Computed values

HSE06-D3(BJ)//r²SCAN+rVV10 with a CCSD(T) cluster correction run on silicon (100) surface in the 2×1 reconstruction with one chlorine atom at each end of every dimer, etch step (*Si)2(*SiCl)SiCl + HF(g) → (*Si)2(*SiCl)SiF + HCl(g) (HF replacing Cl), cell area 1.18 nm² (remark: not checked against measurements) finished: energy of adsorption before reaction (negative = favourable) = -0.11 eV, reaction energy from separated reactants to separated products = -0.12 eV, energy change on forming the adsorbed products from the separated reactants = -0.29 eV, desorption energy E_des of the volatile product = 0.17 eV
HSE06-D3(BJ)//r²SCAN+rVV10 run on α-cristobalite SiO2(101) with 2.4 OSiMe3 and 2.4 OH per nm², etch step (*O)Si(CH3)3 + H2O(g) → *OH + Si(CH3)3(OH)(g) (H2O breaking the last Si-O back bond), 1.63 nm² cell (remark: not checked against measurements) finished: adsorption energy of the reactant in the initial state, negative when bound = -0.75 eV, reaction energy from the separated reactants to the separated products = 0.22 eV, energy of the adsorbed product state with respect to the separated reactants = -0.72 eV, desorption energy of the volatile product = 0.94 eV